Simulation summary

r2SCAN gives the H(i)-F(O) associate in α-SnO (charge +2) an atoms-in-molecules (AIM) charge of one tin atom 4.1 Å from the defect's center of 1.28 e and an atoms-in-molecules (AIM) charge of one oxygen atom 4.3 Å from the defect's center of -1.31 e.